Computed values

beta-InSe [P63/mmc] | r2SCAN+rVV10 | average volume per atom: 29.4 Å³/atom
Ag2BeSnTe4 [I-4], temperature: 300 | r²SCAN | r2SCAN BTE lattice thermal conductivity along c at 300 K: 1.68 W/(m K)
Zn3InAlSe6 [R3] | r2SCAN+rVV10 | mass per unit volume: 5.04 g/cm³ | energy relative to the most stable decomposition products: 20 meV atom⁻¹ | energy of cohesion: 3.34 eV per atom
olivine-type dicalcium germanate | HSE06 | static εr: 7.8
Sc5Sb4S [I4/mmm] | r2SCAN+rVV10, for the best-conducting or the mean polarisation (remark: above a zero of ε1 at 0.69 eV that is too damped to count) | lowest plasmon energy ħω_p (highest-conductivity or averaged polarization): 16.13 eV
TiW7 [P4/mmm] | isotropic Eliashberg theory in r2SCAN | superconducting critical temperature Tc from the isotropic Eliashberg equations: 0.0 K
(10-11) CsTe2O6 surface [R-3m] | r²SCAN | ionisation energy: 5.19 eV
Zr4CuP [P4/mcc] | r²SCAN | shear modulus: 51 GPa | modulus of elasticity: 135 GPa
Zn2SiTe4 [I-42m] | r²SCAN | r2SCAN phonon thermal conductivity in the a direction at 300 K from Boltzmann transport theory: 4.70 W/(m K) | phonon thermal conductivity along b at 300 K from r²SCAN Boltzmann transport calculations: 4.70 W/(m K) | r2SCAN BTE lattice thermal conductivity along c at 300 K: 6.94 W/(m K) | cutoff MFP giving half of the total lattice thermal conductivity at 300 K by the BTE with the r2SCAN meta-GGA: 112.0 nm | directionally averaged lattice thermal conductivity κl at 300 K for a monoisotopic composition (Peierls–Boltzmann equation, r2SCAN): 5.57 W/(m K) | four-phonon scattering rate of heat-carrying phonons normalized to their total rate at 300 K (Boltzmann equation, r2SCAN functional): 9.6 %
CaCuAl4 [Cmcm] | r2SCAN+rVV10 | bulk elastic modulus: 79 GPa
ZnNiAs2O7 [P21/c] | r2SCAN+U | ΔHf: -1.47 eV per atom
Ca3YZn4 [P4/mmm] | r²SCAN | average volume per atom: 23.9 Å³/atom
Al2VO5 [Cmcm] | r2SCAN+U (remark: without LO-TO splitting) | maximum zone-center phonon frequency (no LO-TO splitting): 914 cm^-1
Tl2CdGeTe4 [I-42m] | HSEsol | magnetic moment per atom: 0.00 μB/atom
CsCuHfTe3 [P21/m] | r²SCAN | bulk elastic modulus: 26 GPa
(501) Cu2CdIn2Se5 surface [C2221] | r²SCAN | surface energy σ: 0.43 J m-2